Computed values

We ran PBE+D3(BJ) on a free-standing 2D crystal of BiSbTe3 in R3m (3 ML) (remark: doubtful) and found that its ionisation energy is 4.7 eV.
When a sheet of Sb2Se2Te is calculated with PBE, the computed widest gap in the density of states around E_F is 0.761 eV and the computed energy gap between occupied and unoccupied states is 0.761 eV.
We ran rev-vdW-DF2 on a free-standing 2D crystal of PbSnO2 in P4mm (1 layer thick) (remark: doubtful) and found that its ionisation energy is 5.8 eV.
We ran PBE on the (100) face of Ga2Te5 in I4/m (7.9 Å thick film) and found that its ionisation energy is 5.1 eV.
When MgSiO3 in C2/m is calculated with PBEsol, the bulk elastic modulus is 171 GPa. Experimentally, MgSiO3 (GdFeO3-type perovskite, Pnma) has a bulk modulus of 254 GPa (isothermal, from high-pressure compression).
When WIrO4 in Cmmm is calculated with MACE-MPA-0 (machine-learned potential) (remark: doubtful: it relaxed to a cell whose proportions differ from the given one's by over 8%), the volume is 12 Å³/atom.
We ran r2SCAN on α-cristobalite SiO2 in P41212 and found that its ΔE_f is -3.0 eV atom⁻¹. In the lab, it shows a formation enthalpy of -907.8 kJ/mol (alpha cristobalite, 298 K).
We ran LDA on the (110) face of Fe3Sn in Fm-3m (8.4 Å thick film) (remark: doubtful: it includes the strain energy of another functional's geometry) and found that its surface energy γ is 2.0 J/m^2.
When Zr2Se3Te in Cm is calculated with PBE (remark: doubtful: it includes the strain energy of another functional's geometry), the ΔE_f is -1.2 eV atom⁻¹.
When the (010) face of ZrSi3O8 in Cmmm (9.5 Å thick film) is calculated with rigid-ion Morse (force field), the surface energy γ is 2.0 J/m^2.
When TiIrSi2 in Pmc21 is calculated with vdW-DF-cx, the electronic DOS in a window of about ±0.2 eV centered on the Fermi energy is 0.609 states/eV per atom.
We ran r2SCAN on Si-site Al (next to 4 Sn) in Si2SnGe in Pmm2 (1 of 12 replaced) and found that its lattice parameter a is 4.070 angstrom, its lattice parameter b is 12.35 angstrom, its unit-cell edge length c is 5.800 angstrom, its avg. dopant–NN distance (4 neighbors) is 2.609 angstrom and its change in average atomic volume is 0.705 %.
We ran PBE on the (010) surface of HfTiSi2 in P21/m (3.7 Å film) and found that its electronic DOS in a window of about ±0.2 eV centered on the Fermi energy is 0.728 states/eV per atom.
When TiW6 in Fmmm is calculated with r2SCAN, the electronic DOS in a window of about ±0.4 eV centered on the Fermi energy is 0.562 states/eV per atom.
We ran r2SCAN on Al-site Zn in TiNbRu4Al2 in R-3m (1 of 8 replaced) (remark: doubtful) and found that its electronic DOS in a window of about ±0.4 eV centered on the Fermi energy is 0.522 states/eV per atom.
We ran PBEsol on a (0001) film of Ce2O3 (about 12 Å thick, with S for the outermost O) (remark: doubtful) and found that its electronic DOS in a window of about ±0.2 eV centered on the Fermi energy is 1.967 states/eV per atom.